{"formula": "SrCaAu2Sn2", "sg": "P-3m1", "xc": "DFT-HSE06", "N(E) within ~0.2 eV of EF [states/eV per atom]": 0.269}